Calculated properties

According to harmonic transition-state theory on rev-vdW-DF2, the reaction RhCp(CO)2* → Rh(cyclo[CCHCHCHCH])(CO)2* + H* on Rh(111) precovered with 5.7 NH per nm² (slab cell with a surface area of 1.57 nm²) (remark: this method missed its lab check on clean surfaces' barriers; may be too fast, as any rise to the separated fragments isn't counted) has a log10 of the forward rate constant in s⁻¹ (200 °C) of 1.0, a log10 of the forward rate constant in s⁻¹ (300 °C) of 3.0, a log10 of the forward rate constant in s⁻¹ (400 °C) of 4.5 and a log10 of the reaction probability per collision from the gas (300 °C, if the layer doesn't block it) of 0.0.
At the r²SCAN+rVV10 level, the reaction H2O(g) → OH* + H* (dissociative adsorption; OH goes to the Ga atom and H to the N atom) at two bonded surface atoms (bare Ga and bare N) on clean (11-20) surface of GaN (in-plane supercell area 1.14 nm²) shows a zero-point correction to the activation barrier (from the adsorbed state) of -0.13 eV, a zero-point correction to the transition-state energy (relative to the separated reactants) of -0.01 eV, a zero-point correction to the adsorption energy before reaction of 0.12 eV and a zero-point correction to the reaction energy (from the separated reactants to the product) of 0.10 eV.
At the DFT (LDA) level, tetragonal (P42/nmc) HfO2 with Y on 12.5% of the cation sites and compensating vacancies on 3.12% of the O sites, with the dopants filling adjacent cation planes in turn, normal to the polar phase's a axis (stress-free, Hf28Y4O62 cell) (remark: the same calculation in r2SCAN+rVV10 missed its lab check; the tetragonal cell is distorted, and is tetragonal only on average) shows an energy relative to the polar Pca21 phase of -29.0 meV per formula unit.
At the DFT-PBEsol level, a 2-atom Mo cluster on monolayer h-BN (lowest form found, unreacted with the surface) (remark: the same calculation in r2SCAN+rVV10 missed its lab check; a cluster changed between flat and heaped in this method; the flat form isn't level) shows a binding energy per atom against isolated adatoms (positive if bound) of 2.33 eV, an energy to detach one atom as an isolated adatom of 4.66 eV, an energy per atom relative to the bulk metal of 4.64 eV and a binding energy per atom against free atoms (positive if bound) of 2.48 eV.
At the DFT-PBEsol level, the band of the Si-N stretch of NH2 bonded to Si (mixed with the motion of the slab's own bonds; 3 modes per cell) at the reacting site after the step N-H* + MoF6 → N-MoF5* + HF on β-Si3N4(0001) surface terminated with 6.0 NH2 and 6.0 NH per nm² (1.5 nm² per periodic cell) (remark: not checked against measurements; the product may have lower forms; rough, from few k-points) shows an infrared intensity (per cell, summed over both in-plane directions) of 360 km/mol.
According to r²SCAN+rVV10, polar orthorhombic (Pca21) ZrO2 with Sc on 12.5% of the cation sites and Ta on 12.5% of the cation sites (fully relaxed at zero stress, one Zr24Sc4Ta4O64 special quasirandom structure, uniform switching path that exchanges the polar and spacer layers) has a mean travel of the anions relative to the cations of 0.572 Å and an effective charge of an anion over its travel of -1.97 e.
At the PBE0-D3(BJ)//ωB97X-D3(BJ) level, gas-phase TiCl3Br fragmenting into TiCl2Br and atomic chlorine (remark: not checked against measurements) shows a bond dissociation energy at 0 K of 3.80 eV.
According to LAK on r²SCAN geometries, an O atom (bonded to 3 In; 3.77 Å from the defect) at interstitial H (charge -1; as a hydroxyl; nearest metals Zn at 2.6 Å, In at 2.8 Å, In at 2.8 Å, Zn at 2.9 Å and Zn at 3.1 Å) in amorphous InGaZnO4 with a low mass density of 4.75 g cm⁻³ (remark: such values missed their lab check; a learned potential made the glass; it may ionize in a larger cell; metals trap two of the electrons, and in HSE06 such forms are almost never as stable as charge +1) has a quadrupole coupling C_Q of ¹⁷O of 5.50 MHz.
According to ωB97M-V/SMD//B3LYP-D4, the second transition state in the aqueous cleavage of the Si-O bond of Si(OSiH3)2(NH2)-OSiH3 (a cluster model of silicon oxynitride) by water (helped by H3PO4) (3 further explicit waters, etchant at 1 mol/L, associative path; at this point: H transfer) has a Si-O Wiberg bond order (bond to the leaving group) of 0.70, an intrinsic atomic orbital charge on the central Si of 1.86 e and an intrinsic atomic orbital charge on the leaving O of -1.01 e.
At the PBEsol on r²SCAN geometries level, Cu interstitial in a-Ta2N (optimized from starting points in the largest free-volume pockets, avg. over sites) (remark: not checked against measurements; a learned potential made the glass; the glass settled further at some sites) shows a solution energy (against bulk Cu) of -0.20 eV.
According to ωB97M-V//r²SCAN+rVV10, the reaction Hf(tfac)* + 3 Cl* → Hf vacancy + HfCl3(tfac)(g) (tfac = trifluoroacetylacetonate) at a top Hf atom (originally bonded to 4 O and 3 Cl) on chlorinated monoclinic HfO2(-111), with 9.2 Cl per nm² (1.31 nm² cell) (remark: not checked against measurements; includes the strain of a crowded layer; may include a rearrangement of the surface) has a desorption energy of the etch product of 2.42 eV.
According to HSE06 ΔSCF on r²SCAN geometries, an O atom (neighbours Zn at 1.91 Å (which has 4 O), In at 2.09 Å (5 O), In at 2.16 Å (6 O), Ga at 2.31 Å (4 O); 2.34 Å from the defect) at an O vacancy (charge 0; the missing O was bonded to 1 In, 1 Ga and 2 Zn; nearest metals In at 1.5 Å, Ga at 1.8 Å, Zn at 1.8 Å, Zn at 2.8 Å and Ga at 3.7 Å) in amorphous phase of In-Ga-Zn-O with 2:1:1 cation stoichiometry (remark: not checked against measurements; a learned potential made the glass) has a core-level O 1s binding-energy shift (relative to its element's mean in the defect-free film) of 0.02 eV.